Computed values

the reaction Ni(CH3N(CH2)CH2CH2N(CH3)CH3)Cl2* → NiCl2* + CH3N(CH2)CH2CH2N(CH3)CH3* on Al-terminated Ni2Al3(10-11) | r2SCAN+rVV10//rev-vdW-DF2 (remark: the same calculation in rev-vdW-DF2 missed its lab check) | intrinsic activation energy of the surface step, from the adsorbed reactant: 0.64 eV
reaction Ni(CH2CHCH2)(Cp)* → Ni(cyclo[CCHCHCHCH])(CH2CHCH2)* + H* on Ni/Si-terminated NiSi(111) precovered with 4.3 I per nm², surface cell area 1.16 nm² | optB88-vdW//rev-vdW-DF2 (remark: the same calculation in rev-vdW-DF2 missed its lab check on clean surfaces' barriers; the layer rearranges into a higher form than its reference, and a lower one may exist; the barrier may be too high, as the path starts above the reactants' lowest state) | intrinsic activation energy of the surface step, from the adsorbed reactant: 0.99 eV
the reaction Ir(Me-amd)(CO)2* → Ir(CH3NC(CH3)NCH2)(CO)2* + H* on Ir(111) precovered with 15.5 Zn per nm², 1.61 nm² cell, Me-amd: N,N'-dimethylacetamidinate | optB88-vdW//rev-vdW-DF2 (remark: the same calculation in rev-vdW-DF2 missed its lab check on clean surfaces' barriers) | intrinsic activation energy of the surface step, from the adsorbed reactant: 1.62 eV | TS energy vs. gas-phase reactant: 0.20 eV | change in apparent activation energy relative to the clean surface, both measured from the gas phase: 3.05 eV
the reaction HCO* → CH* + O* on Rh(100) | optB88-vdW//rev-vdW-DF2 (remark: the same calculation in rev-vdW-DF2 missed its lab check) | intrinsic activation energy of the surface step, from the adsorbed reactant: 1.02 eV
loss of one F atom from adsorbed MoF5 to the Mo(110) surface, leaving MoF4* and F*, at an aluminum precoverage of 14.3 atoms per nm², surface cell area 1.12 nm² | rev-vdW-DF2 (remark: this method missed its lab check on clean surfaces' barriers; an adsorbed state may be short-lived; it may split as it lands) | intrinsic activation energy of the surface step, from the adsorbed reactant: 0.02 eV
loss of one Cl atom from adsorbed RuCl2(CO)3 to the Ru(0001) surface, leaving RuCl(CO)3* and Cl*, at a CO precoverage of 7.9 per nm², surface cell area 1.02 nm² | RPBE//rev-vdW-DF2 (remark: the reactant is unbound in this method, so this means little) | intrinsic activation energy of the surface step, from the adsorbed reactant: 0.24 eV
Co(CO)2(NO)* dissociation into Co(CO)(NO)* and CO* on the Co/Si-terminated CoSi2(110) surface | rev-vdW-DF2 (remark: this method missed its lab check; the saddle has no imaginary mode on a rigid slab) | intrinsic activation energy of the surface step, from the adsorbed reactant: 0.00 eV
the reaction Al(CH3)F2* → AlF2* + CH3* on Al/Ru-terminated RuAl(110) | RPBE//rev-vdW-DF2 | intrinsic activation energy of the surface step, from the adsorbed reactant: 0.03 eV | TS energy vs. gas-phase reactant: -0.78 eV
reaction Al(N(CH3)2)3* → Al(N(CH3)2)2* + N(CH3)2* on Al-terminated θ-CuAl2(001) precovered with 8.2 Cl per nm², surface cell area 1.83 nm² | RPBE//rev-vdW-DF2 (remark: the surface itself rearranges; the layer rearranges into a higher form than its reference, and a lower one may exist; getting through the layer probably has a higher barrier; only an estimate, as no saddle converged; the reactant is unbound in this method, so this means little) | intrinsic activation energy of the surface step, from the adsorbed reactant: 3.20 eV
reaction SiIOH* → OH* + SiI* on Mo/Si-terminated tetragonal MoSi2(110) | optB88-vdW//rev-vdW-DF2 (remark: the same calculation in rev-vdW-DF2 missed its lab check) | intrinsic activation energy of the surface step, from the adsorbed reactant: 0.93 eV
reaction Sc(CH3NCH2)(N(CH3)2)* → Sc(N(CH3)2)* + CH3NCH2* on Sc/Si-terminated ScSi(010) (axes c < a < b) | r2SCAN+rVV10//rev-vdW-DF2 (remark: the same calculation in rev-vdW-DF2 missed its lab check) | intrinsic activation energy of the surface step, from the adsorbed reactant: 2.24 eV
reaction SiCl4* → SiCl3* + Cl* on Si-terminated NiSi2(111) precovered with 3.5 CH3 per nm², surface cell area 1.15 nm² | rev-vdW-DF2 (remark: this method missed its lab check on clean surfaces' barriers; the saddle is mainly another motion than the bond's breaking) | intrinsic activation energy of the surface step, from the adsorbed reactant: 0.89 eV | reverse barrier referenced to the products adsorbed separately: 1.75 eV | TS energy vs. gas-phase reactant: 0.45 eV | change in apparent activation energy relative to the clean surface, both measured from the gas phase: 0.24 eV